Computed values

amorphous Al₂O₃ with 7.2 OH/nm², reaction O-H* + Ru(tmm)(CO)3 → O-Ru(CO)3(tmm·H)* (Ru(tmm)(CO)3 = tricarbonyl(trimethylenemethane)ruthenium) at a full inhibitor layer of aniline (bound by aniline + OH* → C6H6N* + H2O; 4.5 per nm²), less one molecule per cell,, slab cell with a surface area of 1.11 nm²
functional: optB88-vdW//r2SCAN+rVV10
remark: not checked against measurements; a surface atom is drawn up, over an unknown barrier; from a constrained structure, not a true saddle; one patch of a glass that a learned potential made; the slab has a lower form
transition-state energy (relative to the separated reactants): 3.01 eV
activation barrier (from the adsorbed state): 3.68 eV
shift of the transition-state energy by the inhibitor (inhibited less uninhibited surface, each at its best site): 2.62 eV

amorphous Si₃N₄ with 4.3×10¹⁴ cm⁻² NH₂ and 4.3×10¹⁴ cm⁻² NH, reaction Mo(CO)6 → MoC6O6(NH2)* (in which the surface's Si-N bond parts, with what it took from the surface in brackets) at a full inhibitor layer of acetic acid (bound by AcOH + NH2* → C2H3O2* + NH3; 4.3 per nm²), less one molecule per cell,, slab cell with a surface area of 1.16 nm²
functional: rev-vdW-DF2//r2SCAN+rVV10
remark: not checked against measurements; its edge-sharing tetrahedra may be unusually reactive; one patch of a glass that a learned potential made; the slab has a lower form
transition-state energy (relative to the separated reactants): 1.09 eV
activation barrier (from the adsorbed state): 1.55 eV
shift of the transition-state energy by the inhibitor (inhibited less uninhibited surface, each at its best site): 0.05 eV
reaction energy (from the separated reactants to the adsorbed products): -0.44 eV

amorphous SiO₂ with 4.1 OH/nm², reaction O-H* + Hf(MeCp)2Me2 → O-Hf(MeCp)2Me* + CH4 (Hf(MeCp)2Me2 = dimethylbis(methylcyclopentadienyl)hafnium) at a full inhibitor layer of (dimethylamino)trimethylsilane (bound by SiMe3(NMe2) + H* → SiC3H9* + C2H7N; 2.8 per nm²), less one molecule per cell,, slab cell with a surface area of 1.45 nm²
functional: r2SCAN+rVV10
remark: not checked against measurements; one patch of a glass that a learned potential made; the slab has a lower form
transition-state energy (relative to the separated reactants): 0.32 eV
activation barrier (from the adsorbed state): 1.15 eV
shift of the transition-state energy by the inhibitor (inhibited less uninhibited surface, each at its best site): 0.84 eV
reaction energy (from the separated reactants to the adsorbed products): -1.41 eV
reaction energy (from the separated reactants to the separated products): -1.91 eV

bare W(110), reaction Ru(cymene)(chd) → RuC16H20* + H* + H* (in which further bonds part too; Ru(cymene)(chd) = (1,3-cyclohexadiene)(p-cymene)ruthenium), 1.13 nm² cell
functional: rev-vdW-DF2//r2SCAN+rVV10
remark: r2SCAN+rVV10 missed its lab check on barriers; from a constrained structure, not a true saddle
transition-state energy (relative to the separated reactants): -3.23 eV

amorphous HfO₂ with 6.7 OH/nm², reaction [C4H10N]* + HfCl4 → Cl* + [C4H10N]HfCl3 at a full inhibitor layer of butylamine (bound by BuNH2 + OH* → C4H10N* + H2O; 4.2 per nm²), slab cell with a surface area of 1.19 nm²
functional: rev-vdW-DF2//r2SCAN+rVV10
remark: not checked against measurements; one patch of a glass that a learned potential made
transition-state energy (relative to the separated reactants): 0.21 eV
activation barrier (from the adsorbed state): 0.69 eV
reaction energy (from the separated reactants to the adsorbed products): -0.12 eV
reaction energy (from the separated reactants to the separated products): 0.22 eV

Ta₂O₅ with an amorphous structure, reaction Ta-O + NH3 → Ta-NH2 + H-O of one molecule with one Ta-O bond, for cleavage of one 2.04 Å bond selected for a low transition-state energy, where the attacked Ta has 6 O neighbors and the departing O has 2 Ta neighbors, with an Ta–O–Ta angle of 159°
functional: rev-vdW-DF2 on r2SCAN+rVV10 geometries
remark: barely checked against measurements; a learned potential made the glass; other bonds change too; probably about 0.2 eV too low, to judge by coupled cluster on molecules; the search is unsure in glasses with a metal; the attacked bond doesn't fully break; includes a lasting rearrangement of the glass; a higher saddle may lie on the way
transition-state energy (relative to the free gas and the empty glass): 0.17 eV

clean Ru(0001), reaction Ru(chd)(CO)3 → Ru(chd)(CO)3* (between the inhibitors; Ru(chd)(CO)3 = tricarbonyl(1,3-cyclohexadiene)ruthenium) at a full inhibitor layer of pyridine (bound by pyridine → pyridine*; 2.5 per nm²), slab cell with a surface area of 1.57 nm²
functional: r2SCAN+rVV10
remark: not checked against measurements; the inhibitors move aside, over an unknown barrier; the top may be a constrained point on the way into the layer
transition-state energy (relative to the separated reactants): 0.39 eV
activation barrier (from the adsorbed state): 1.12 eV

Cu₂O(100) with 5.6 bridging OH per 100 Å² (model for the native oxide on copper), reaction HfCpCl3 → Hf(C5H5)Cl2* + Cl* (with one of the surface's OH pulled off it and onto the Hf, so that the unit has no bond to the surface; HfCpCl3 = trichloro(cyclopentadienyl)hafnium), slab cell with a surface area of 1.43 nm²
functional: HSE06-D3(BJ)//r2SCAN+rVV10
remark: r2SCAN+rVV10 missed its lab check on barriers; an approximate top, which may be no true saddle
transition-state energy (relative to the separated reactants): -1.44 eV

clean Si(001)-2×1, reaction NH3(g) → NH2* + H* (dissociative adsorption) at neighbouring atoms of two dimers in one row (bare Ge and bare Ge), 2.36 nm² cell
functional: RPBE//r2SCAN+rVV10
remark: r2SCAN+rVV10 missed its lab check on barriers; a state with two lone dangling bonds may have a lower, spin-polarized form
transition-state energy (relative to the separated reactants): 0.55 eV
reverse barrier: 0.70 eV

non-crystalline SiCN hydrogenated to 39 at.% H (cell formula Si₃₆N₂₂C₂₈H₅₄), reaction Si-H + NH3 → Si-NH2 + H2 of one molecule with one Si-H bond, site-averaged over 3 representative bonds
functional: r2SCAN on r2SCAN+rVV10 geometries
remark: barely checked against measurements; the glass is a bond-switching model; probably about 0.2 eV too low, to judge by coupled cluster on molecules; at some sites it includes a lasting rearrangement of the glass
transition-state energy (relative to the free gas and the empty glass): 1.96 eV

TiN(111), with a full layer of O in the places of the next N, and H on one O in three, carrying the product of O-H* + MoO2Cl2 → O-MoO2Cl* + HCl, reaction MoO2Cl* + H2 → (MoO2Cl·H2)* (with its H-H bond parted), 0.93 nm² cell
functional: rev-vdW-DF2//r2SCAN+rVV10
remark: not checked against measurements; other bonds change too
transition-state energy (relative to the separated reactants): 2.10 eV
largest barrier from a minimum on the path itself: 1.93 eV
reaction energy (from the separated reactants to the adsorbed products, with the surface annealed): -1.20 eV

clean Cu(111), reaction HfCp(NMe2)3 → Hf(C5H5)(NMe2)2* + NMe2* (HfCp(NMe2)3 = (cyclopentadienyl)tris(dimethylamido)hafnium) at a full inhibitor layer of butylamine (bound by BuNH2 → C4H10N* + ½ H2; 6.1 per nm²), less one molecule per cell,, slab cell with a surface area of 1.48 nm²
functional: optB88-vdW//r2SCAN+rVV10
remark: not checked against measurements; a surface atom is drawn up, over an unknown barrier; from a constrained structure, not a true saddle; its electronic state is in doubt
transition-state energy (relative to the separated reactants): 3.55 eV
activation barrier (from the adsorbed state): 4.33 eV
shift of the transition-state energy by the inhibitor (inhibited less uninhibited surface, each at its best site): 3.95 eV

a-MoO₃ surface (4.1 OH nm⁻²) representing the native oxide of molybdenum, reaction O-H* + Ru(acac)3 → O-Ru(acac)2* + Hacac (Ru(acac)3 = tris(acetylacetonato)ruthenium), slab cell with a surface area of 1.46 nm²
functional: optB88-vdW//r2SCAN+rVV10
remark: r2SCAN+rVV10 missed its lab check on barriers; from a constrained structure, not a true saddle; one patch of a glass that a learned potential made
transition-state energy (relative to the separated reactants): -1.08 eV

clean Mo(110), reaction MoOCl4 → MoOCl4* (between the inhibitors) at a full inhibitor layer of butanethiol (bound by BuSH → C4H9S* + ½ H2; 5.9 per nm²), slab cell with a surface area of 1.54 nm²
functional: r2SCAN+rVV10
remark: not checked against measurements; the inhibitors move aside, over an unknown barrier; the top may be a constrained point on the way into the layer
transition-state energy (relative to the separated reactants): 0.16 eV

Si(111) with every top Si atom bearing a single H, etch step I(g) → I (on the site's own Ge), with the surface's Ge-I parted (the first reaction of I• near the Ge-Si back bond of (*Si)GeI3), A = 1.15 nm² per surface cell
functional: r2SCAN+rVV10
remark: this method missed its lab check on barriers; a barrierless path may exist; another bond may react more easily; semilocal DFT tends to lower or remove radicals' barriers; without the halogen atom's spin-orbit coupling
transition-state energy (relative to the separated reactants): 0.24 eV